Q: What does DFT-r2SCAN give for an O atom (bonded to 3 In and 1 Zn; 3.08 Å from the defect) at an O vacancy (charge +2; the missing O was bonded to 3 In; nearest metals In at 2.2 Å, In at 2.4 Å, In at 2.6 Å, In at 3.2 Å and Zn at 3.3 Å) in amorphous In-Zn oxide (In:Zn = 2:1) (remark: such values missed their lab check; a learned potential made the glass; the sign means little, as η is near 1)?
A: The ¹⁷O C_Q is 2.86 MHz and the asymmetry η_Q of the quadrupole coupling tensor is 0.93.

Q: What does DFT-r2SCAN give for W substituting for Si at the Σ11 (113)[1-10] symmetric tilt grain boundary in fluorite CoSi2 (substituting on the most open Si site, one solute atom per 0.94 nm²) (remark: not checked against measurements; the solute relaxes over 1 Å off that site)?
A: The segregation energy E_seg (zero: solute substituting in bulk CoSi₂, negative: bound) is 0.89 eV.

Q: What does RPBE on rescaled r2SCAN geometries give for a free-standing 0.42 nm diameter [110] nanowire of NbP in I41md (4 atoms per repeat, as Nb2P2) (remark: the relaxation wasn't fully converged)?
A: The largest local magnetic moment on any atom is 1.06 μB, the lowest site magnetic moment (largest moment taken as positive) is -0.73 μB and the net magnetic moment per 4-atom cell (sum of atomic moments) is 0.33 μB.

Q: What does PBEsol on rescaled r2SCAN geometries give for an extra N atom in amorphous Ru50Ta50 (in one cell, at the most stable site, with nearby atoms Ta 2.04, Ta 2.06, Ru 2.09, Ta 2.09, Ta 2.17 Å away, without zero-point energy) (remark: not checked against measurements; a learned potential made the glass)?
A: The energy change per atom on dissolving from N₂ gas into the most stable site is -2.17 eV.

Q: What does r2SCAN+rVV10//rev-vdW-DF2 give for N₂ adsorbed on Ir(111) with an F precoverage of 13.6 nm⁻² (supercell area of 1.03 nm²) (remark: the same calculation in rev-vdW-DF2 missed its lab check on clean surfaces)?
A: The chemisorption or physisorption energy (negative if bound) is -1.28 eV and the weakening of adsorption relative to the clean surface (positive if weaker) is -0.51 eV.

Q: What does r2SCAN+rVV10 give for one Fe atom on free-standing graphene with a hexavacancy (one ring removed) (remark: not checked against measurements; the atom falls into the opening, which then holds it; leaving the opening costs more)?
A: The E_b for penetration through the sheet, from the landing site is 0.00 eV.

Q: What does ωB97X-D3(BJ) give for gaseous ReO(NMe2)⁺ (quartet, cation of: (dimethylamido)oxorhenium)?
A: The rhenium–oxygen distance is 1.663 Å, the rhenium–nitrogen distance is 1.844 Å and the θ_N-Re-O is 130 deg.

Task: estimate the DFT-HSE06 result for a F–H defect pair (Fᵢ–Hᵢ) in alpha-Ge (most stable geometry for each charge state).
Answer: defect relaxation volume for q = 0 19.7 Å^3, rate of change of formation energy with (001) in-plane biaxial tensile strain at charge 0 -116 meV/%, strain sensitivity of the defect formation energy under [110] uniaxial tensile stress, signed minimum over orientations (q = 0) -71 meV/% and rate of change of the formation energy with uniaxial-stress tensile strain along [110], q = 0, highest value over orientations -42 meV/%

Task: estimate the r2SCAN+rVV10 result for one Zn atom on free-standing monolayer h-BN with a single N vacancy (remark: this method missed its lab check).
Answer: depth of the deepest binding site below the free-atom energy (positive if bound) 0.52 eV, transition-state energy relative to the isolated atom, for passage through the sheet 2.81 eV, energy change on moving one Zn atom from the bulk to its most stable site 1.17 eV, formation energy of the pass-through transition state, referenced to bulk Zn 4.50 eV, energy relative to an adatom on the pristine sheet at its deepest site -0.38 eV and relative energy of the pass-through transition state (zero: adatom on pristine sheet) 2.95 eV

Task: estimate the rev-vdW-DF2 result for BHOH* → BOH* + H* on W(110) (remark: not checked against measurements).
Answer: reaction energy E_rxn, non-interacting separate adsorbates -0.18 eV

Task: estimate the r2SCAN-D4//PBE0-D3(BJ) result for the gas-phase reaction Zr(CH2SiMe3)Cl3 → ZrCl3 + CH2SiMe3 (remark: not checked against measurements).
Answer: bond dissociation energy at 298 K (as an enthalpy) 293.6 kJ mol⁻¹

Task: estimate the DFT-PBEsol result for Pt7Cu in Fm-3m (remark: not checked against measurements).
Answer: S_F, summed over both spins 62.9 Å⁻², average Fermi velocity 5.43 ×10⁵ m/s and N(E_F) 1.25 states/(eV atom)

Task: estimate the scalar-relativistic PBE0 result for an isolated Ge⁰–In⁰ atom pair (lowest-energy state found, classical scattering from the repulsive branch, as a function of c.m. collision energy) (remark: not checked against measurements).
Answer: σ_MT(E = 100 eV) 4.50 Å², σ_MT(E = 300 eV) 2.91 Å² and σ_MT(E = 1000 eV) 1.61 Å²

Q: What does rev-vdW-DF2 give for a layer of CO adsorbed on the (001) face of beta-Mo₂N terminated by both molybdenum and nitrogen (supercell area of 1.08 nm²) (remark: a forced packing, past saturation)?
A: The electron work function at a surface coverage of 15.7 nm⁻² is 6.42 eV and the mean Bader partial charge summed over each adsorbate, at 15.7 adsorbates per square nanometer is -0.51 e.

Q: What does HSE06 on r2SCAN geometries give for a Ga atom (bonded to 4 O; 3.77 Å from the defect) at an O vacancy holding one H (charge -1; as H on metal; the missing O was bonded to 3 Ga; nearest metals Ga at 1.3 Å, Ga at 1.8 Å, Ga at 2.5 Å, Ga at 3.0 Å and Ga at 3.1 Å) in am-Ga₂O₃ (remark: such values missed their lab check; a learned potential made the glass; metals trap two of the electrons, and in HSE06 such forms are almost never as stable as charge +1)?
A: The ⁷¹Ga quadrupole coupling C_Q (eQV_zz/h) is 12.5 MHz.

Q: What does HSE06-D3(BJ)//r2SCAN+rVV10 give for the etch step *Sr + *OH + HF(g) → *Sr-F + H2O(g) (HF turning OH into H2O, with its F going to Sr; once the site has reacted with 1 HF) on pristine tetragonal SrTiO₃(001) with SrO termination (1.21 nm² supercell) (remark: not checked against measurements; a higher saddle may lie on the way; a lower path may exist; the saddle covers only a later part of the step; the saddle covers only part of the step)?
A: The reverse reaction barrier with the products still adsorbed is 0.30 eV.